DFT results

r²SCAN+rVV10, against HSE06's band edges predicts that the C interstitial in orthorhombic MgSnAsP [#24] has a defect's donor level, below the conduction-band bottom of 1.12 eV, a defect's acceptor level, above the valence-band top of 1.24 eV and a defect's deepest level, from the nearer band edge of 0.59 eV.
a hydrogen-like model (on r²SCAN's band mass) gives the Al interstitial in rhombohedral MgB9N [#166] (remark: a hydrogen-like estimate) a defect's donor level, below the conduction-band bottom of 0.03 eV.
r²SCAN, against HSE06's band edges gives Sb on Si's site in monoclinic Cu2SiS3 [Cc] a defect's donor level, below the conduction-band bottom of 1.79 eV, a defect's acceptor level, above the valence-band top of 1.15 eV, a defect's deepest level, from the nearer band edge of 1.15 eV, a peak of the defect's emission of 1.04 eV and a defect's classical barrier to capture of 1.01 eV.
r²SCAN, against HSE06's band edges gives Bi at the Sn position in orthorhombic Ti2Sn3O10 [#35] a defect's donor level, below the conduction-band bottom of 1.74 eV, a defect's acceptor level, above the valence-band top of 1.86 eV and a defect's deepest level, from the nearer band edge of 1.74 eV.